First-principles data

We ran r2SCAN ΔSCF on r2SCAN+rVV10 geometries on a Cl atom (bonded to O of the surface) of reacted Cl2 (split into Cl (on O) and Cl (on Ga)) on bare β-Ga₂O₃ (010) surface (adsorbed at an areal density of 0.73/nm²) (remark: not checked against measurements; the surface is metastable, as it has a lower form; other products may be lower) and found that its initial-state (IS) contribution to the Cl 2p3/2 core-electron binding energy (CEBE) shift from Cl bound to another Cl atom in gaseous Cl₂ is 1.54 eV.
We ran r2SCAN ΔSCF on r2SCAN+rVV10 geometries on a Cl atom (bonded to W) of intact adsorbed WOCl4 on bare NiAl(110) (coverage 1.08 per nm²) (remark: not checked against measurements; partly dissociated, with a bond stretched by over 18%) and found that its Cl 2p3/2 BE shift, initial-state part (adsorbate-free surface WF added, reference: Cl bonded to W in gas-phase WOCl₄) is -1.23 eV.
We ran r2SCAN ΔSCF on r2SCAN+rVV10 geometries on a Cl atom (bonded to 3 F, and to O of the surface) of intact adsorbed ClF3 on bare monoclinic-phase ZrO₂ (-111) substrate (adsorbed at an areal density of 0.75/nm²) (remark: not checked against measurements; at best metastable, as a reacted form is lower) and found that its initial-state component of the Cl 2p3/2 binding energy shift with respect to Cl coordinated by 3 F atoms in gaseous ClF₃ is -1.23 eV.